First-principles data

HSE06 predicts that C on O's site next to Ta on Hf's site in HfO2 [Pca21] (in its lowest form at each charge) (remark: its two charges lie on unlike sites or axes; not checked against measurements) has a transition level above the valence band top at a hydrostatic volume change of -1.5% (-1/-3) of 5.435 eV, a transition level above the valence band top at a hydrostatic volume change of +1.5% (-1/-3) of 5.287 eV, a transition level above the valence band top at -2% biaxial strain in the (001) plane (-1/-3) of 5.391 eV, a transition level above the valence band top at +2% biaxial strain in the (001) plane (-1/-3) of 5.277 eV, a transition level above the valence band top at -1% strain under uniaxial stress along [100] (-1/-3) of 5.361 eV and a transition level above the valence band top at +1% strain under uniaxial stress along [100] (-1/-3) of 5.355 eV.
HSE06 predicts that an oxygen atom occupying a phosphorus lattice site neighboring a zinc atom occupying a gallium lattice site in zinc-blende GaP (charge-state-specific ground-state geometry) (remark: the pair may not be bound; not checked against measurements) has a transition level above the valence band top at a hydrostatic volume change of -1.5% (0/-2) of 1.960 eV, a transition level above the valence band top at a hydrostatic volume change of +1.5% (0/-2) of 1.975 eV, a transition level above the valence band top at -2% biaxial strain in the (001) plane in the most favourable orientation (0/-2) of 1.777 eV, a transition level above the valence band top at +2% biaxial strain in the (001) plane in the most favourable orientation (0/-2) of 1.794 eV, a transition level above the valence band top at -1% strain under uniaxial stress along [110] in the most favourable orientation (0/-2) of 1.897 eV and a transition level above the valence band top at +1% strain under uniaxial stress along [110] in the most favourable orientation (0/-2) of 1.906 eV.
HSE06 gives an osmium atom occupying a germanium lattice site in rutile GeO$_{2}$ (charge-state-specific ground-state geometry) (remark: the spin is unsure; the supercell may bias an open shell's anisotropy; not checked against measurements) a transition level above the valence band top at a hydrostatic volume change of -1.5% (+2/+1) of 0.816 eV, a transition level above the valence band top at a hydrostatic volume change of +1.5% (+2/+1) of 0.796 eV, a transition level above the valence band top at -2% biaxial strain in the (001) plane (+2/+1) of 0.937 eV, a transition level above the valence band top at +2% biaxial strain in the (001) plane (+2/+1) of 0.734 eV, a transition level above the valence band top at -1% strain under uniaxial stress along [100] (+2/+1) of 0.823 eV and a transition level above the valence band top at +1% strain under uniaxial stress along [100] (+2/+1) of 0.795 eV.
HSE06 predicts that Al on Y's site next to Si on Y's site in cubic Y2O3 [Ia-3] (in its lowest form at each charge) (remark: its two charges lie on unlike sites or axes; not checked against measurements) has a transition level above the valence band top at a hydrostatic volume change of -1.5% (+1/-1) of 4.937 eV, a transition level above the valence band top at a hydrostatic volume change of +1.5% (+1/-1) of 4.699 eV, a transition level above the valence band top at -2% biaxial strain in the (001) plane in the most favourable orientation (+1/-1) of 5.010 eV, a transition level above the valence band top at +2% biaxial strain in the (001) plane in the most favourable orientation (+1/-1) of 4.629 eV, a transition level above the valence band top at -1% strain under uniaxial stress along [110] in the most favourable orientation (+1/-1) of 4.868 eV and a transition level above the valence band top at +1% strain under uniaxial stress along [110] in the most favourable orientation (+1/-1) of 4.795 eV.
HSE06 predicts that an aluminum atom occupying an indium lattice site neighboring a molybdenum atom occupying an indium lattice site in cubic In$_{2}$O$_{3}$ (charge-state-specific ground-state geometry) (remark: the supercell may bias an open shell's anisotropy; not checked against measurements) has a transition level above the valence band top at a hydrostatic volume change of -1.5% (+2/+1) of 2.352 eV, a transition level above the valence band top at a hydrostatic volume change of +1.5% (+2/+1) of 2.466 eV, a transition level above the valence band top at -2% biaxial strain in the (001) plane in the most favourable orientation (+2/+1) of 2.325 eV, a transition level above the valence band top at -1% strain under uniaxial stress along [110] in the most favourable orientation (+2/+1) of 2.407 eV and a transition level above the valence band top at +1% strain under uniaxial stress along [110] in the most favourable orientation (+2/+1) of 2.430 eV.
HSE06 predicts that a calcium atom occupying a zirconium lattice site neighboring a vacancy on the oxygen sublattice in monoclinic O$_{2}$Zr [P2$_{1}$/c] (charge-state-specific ground-state geometry) (remark: the supercell may bias an open shell's anisotropy; its two charges lie on unlike sites or axes; not checked against measurements) has a transition level above the valence band top at a hydrostatic volume change of -1.5% (0/-1) of 4.265 eV, a transition level above the valence band top at a hydrostatic volume change of +1.5% (0/-1) of 4.256 eV, a transition level above the valence band top at -2% biaxial strain in the (001) plane (0/-1) of 4.320 eV, a transition level above the valence band top at +2% biaxial strain in the (001) plane (0/-1) of 4.247 eV, a transition level above the valence band top at -1% strain under uniaxial stress along [100] (0/-1) of 4.292 eV and a transition level above the valence band top at +1% strain under uniaxial stress along [100] (0/-1) of 4.217 eV.
HSE06 gives P on Si's site next to Ti on Si's site in β-Si3N4 [P63/m] (in its lowest form at each charge) (remark: the supercell may bias an open shell's anisotropy; not checked against measurements) a transition level above the valence band top at a hydrostatic volume change of -1.5% (0/-2) of 4.455 eV, a transition level above the valence band top at a hydrostatic volume change of +1.5% (0/-2) of 4.323 eV, a transition level above the valence band top at -2% biaxial strain in the (001) plane (0/-2) of 4.642 eV, a transition level above the valence band top at +2% biaxial strain in the (001) plane (0/-2) of 4.084 eV, a transition level above the valence band top at -1% strain under uniaxial stress along [100] in the most favourable orientation (0/-2) of 4.425 eV and a transition level above the valence band top at +1% strain under uniaxial stress along [100] in the most favourable orientation (0/-2) of 4.320 eV.
HSE06 predicts that Sb on In's site in zinc-blende InP [F-43m] (in its lowest form at each charge) has a transition level above the valence band top at a hydrostatic volume change of -1.5% (+2/+1) of 0.873 eV, a transition level above the valence band top at a hydrostatic volume change of +1.5% (+2/+1) of 0.840 eV, a transition level above the valence band top at -2% biaxial strain in the (001) plane (+2/+1) of 0.796 eV, a transition level above the valence band top at +2% biaxial strain in the (001) plane (+2/+1) of 0.705 eV, a transition level above the valence band top at -1% strain under uniaxial stress along [110] (+2/+1) of 0.805 eV and a transition level above the valence band top at +1% strain under uniaxial stress along [110] (+2/+1) of 0.812 eV.
HSE06 predicts that Al on C's site next to Be on C's site in C [Fd-3m] (in its lowest form at each charge) has a transition level above the valence band top at a hydrostatic volume change of -1.5% (0/-1) of 1.305 eV, a transition level above the valence band top at a hydrostatic volume change of +1.5% (0/-1) of 1.263 eV, a transition level above the valence band top at -2% biaxial strain in the (001) plane in the most favourable orientation (0/-1) of 1.304 eV, a transition level above the valence band top at +2% biaxial strain in the (001) plane in the most favourable orientation (0/-1) of 1.066 eV, a transition level above the valence band top at -1% strain under uniaxial stress along [110] in the most favourable orientation (0/-1) of 1.228 eV and a transition level above the valence band top at +1% strain under uniaxial stress along [110] in the most favourable orientation (0/-1) of 1.241 eV.